DFT results

Hf2V2CN3 (space group Pmm2) | OFR2 (remark: doubtful: it includes the strain energy of another functional's geometry) | ΔEf -1.36 eV atom⁻¹